Simulation summary

| crystal | case | method | remark | result |
|---|---|---|---|---|
| a free-standing (-111) film of 6 cation layers cut from monoclinic (P21/c) ZrO2 | with 2 H2O taken up on each face per 44 Å² cell | one-shot HSE06 on r2SCAN+rVV10 orbitals and geometries | not checked against measurements; sensitive to the arrangement of H; the k-mesh can miss a band edge | electron affinity (from the bulk band edge, mean of both faces) 2.04 eV |
| isolated slab with 6 metal-atom layers built from bulk P42/nmc Hf0.5Zr0.5O2 in the (110) orientation | indexed on a 3.6 × 3.6 × 5.2 Å cell, Hf and Zr in alternate planes, 1×2 cell, bare, held to its symmetry | one-shot HSE06 on r2SCAN+rVV10 orbitals and geometries | not checked against measurements; keeps its phase only while its symmetry is held; the k-mesh can miss a band edge | electron affinity (from the bulk band edge, mean of both faces) 3.17 eV |
| unsupported (110) nanosheet comprising 8 cationic layers of orthorhombic Pca21-HfO2 | polar axis: c, surface substitution: one O by 2 F, substitutions per face: 3, cell area: 36 Å² | one-shot HSE06 on r2SCAN+rVV10 orbitals and geometries | not checked against measurements; it may have no barrier to the lower form; only metastable; the k-mesh can miss a band edge | electron affinity (from the bulk band edge, mean of both faces) 4.44 eV |
| a free-standing (100) film of 8 cation layers cut from rutile (P42/mnm) SnO2 | bare | one-shot HSE06 on r2SCAN+rVV10 orbitals and geometries | not checked against measurements; a one-shot gap may be too wide; the k-mesh can miss a band edge | electron affinity (mean of both faces) 6.22 eV; computed band gap (counting any surface states) 3.00 eV |
| I41/amd TiO2 (anatase) as a freestanding (001) slab 6 cation layers thick | cell: 2×2, cell area: 57 Å², NH3 uptake: 3 per face per cell | one-shot HSE06 on r2SCAN+rVV10 orbitals and geometries | not checked against measurements; sensitive to the arrangement of H; one-shot gaps come out too wide in this compound; the k-mesh can miss a band edge | electron affinity (from the bulk band edge, face with the higher vacuum level) 2.22 eV; electron affinity (from the bulk band edge, face with the lower vacuum level) 1.65 eV |
| free-standing rs-ZnO(100) (bulk space group Fm-3m, thickness of 6 cation layers) | clean surface | HSE06 on r2SCAN+rVV10 geometries | not checked against measurements; the k-mesh can miss a band edge | electron affinity (from the bulk band edge, mean of both faces) 3.21 eV |